At the r²SCAN level, PrMn2(AsO4)3 (C2/c) (remark: 4f moments left out) shows a largest atomic magnetic moment of 3.27 μ_B, a magnetization of 0.37 T and a lowest energy among non-FM spin configurations, referenced to FM of 2 meV per magnetic atom.

According to r2SCAN+U, Mo2Rb3Cl9 (P-3m1) has a largest atomic magnetic moment of 2.07 μ_B, a magnetization of 0.00 T and a lowest energy among non-FM spin configurations, referenced to FM of -28 meV per magnetic atom.